According to HSE, Cd3Cu2Se4 [P-4m2, #115] has a calculated min. direct gap of 0.32 eV.
At the r2SCAN+U level, NdMnReO6 [Pc] (remark: 4f levels left out) shows a calculated min. direct gap of 1.32 eV.
According to HSE, BaBeSi2Te6 [P1, #1] has a calculated min. direct gap of 1.73 eV.
At the r²SCAN level, BaLiN [Pnma, #62] shows a calculated min. direct gap of 0.91 eV.